r²SCAN+rVV10 gives a t-Hf0.5Zr0.5O2 (100) slab in vacuum (P42/nmc, 8 cation layers) (indexed on a 3.6 × 3.6 × 5.2 Å cell, Hf and Zr in alternate planes, with 1 × (O replaced by 2 F) on each face per 37 Å² cell) (remark: not checked against measurements) an energy of the crystal that it was cut from relative to the bulk monoclinic (P21/c) phase of 94.5 meV per cation. LDA on r²SCAN+rVV10 geometries gives an isolated slab with 8 metal-atom layers built from bulk ferroelectric Pca21 HfO2 in the (101) orientation (polar axis c, with 2 × (F⁻ added on the positive face and O replaced by F on the negative face) per 36 Å² cell) (remark: not checked against measurements) an energy of the crystal that it was cut from relative to the bulk monoclinic (P21/c) phase of 48.6 meV per cation. one-shot HSE06 on r²SCAN+rVV10 orbitals and geometries predicts that a free-standing (011) film of 8 cation layers cut from polar orthorhombic (Pca21) ZrO2 (polar axis c, 1×2 cell, with 1 × (OH⁻ added on the positive face and H⁺ added on the negative face) per 76 Å² cell) (remark: not checked against measurements) has an energy of the crystal that it was cut from relative to the bulk monoclinic (P21/c) phase of 62.4 meV per cation.